First-principles data

rhombohedral Al2YLaO6 (R32), -1.2% biaxial strain parallel to (0001) by GGA-PBEsol => hole effective mass mh* harmonically averaged over directions 1.642 m_0, energy relative to the unstrained structure 4.769 meV/atom, average in-plane stress (σxx + σyy)/2 (tensile > 0) -5.846 GPa
Sn3Se5S, 2D sheet by GGA-PBEsol => hole effective mass mh* harmonically averaged over directions 0.399 m_0